First-principles data

compound; symmetry; system; theory; density of states within about 0.2 eV of the Fermi energy [states/eV per atom]
Ca₄I₂STe; #10; fixed Ba₄TeSI₂ cell; r2SCAN+SOC; 0.509
Au₂CuNiTi₂Zn₂; #115; -; DFT-PBEsol; 0.659